initially bare α-quartz SiO2(0001), closed by siloxane bridges, after replacing 7.0 O per nm² by S, 1.44 nm² cell by r2SCAN+rVV10 → number of broken back bonds in the cell 0
rearranged fluorinated wurtzite ZnO(10-10) with surface F, after HF adsorption to a coverage of 0.7 nm⁻², 1.34 nm² slab cell by r2SCAN+rVV10 (remark: a rebuilt layer, which a real surface needn't reach) → number of broken back bonds in the cell 3
previously adsorbate-free (110) face of rutile-structure SnO2 in which 2 bromine atoms take the place of each of 4.7 oxygen atoms per nm², 1.29 nm² slab cell by r2SCAN+rVV10 (remark: sensitive to the slab's thickness) → number of broken back bonds in the cell 0
Pd(111) slab, initially bare, with O surface coverage of 5.1 atoms per square nanometre, 0.79 nm² slab cell by r2SCAN+rVV10 (remark: a rebuilt layer, which a real surface needn't reach; its electronic state is in doubt; r2SCAN+rVV10's magnetism here may be an artefact) → number of broken back bonds in the cell 3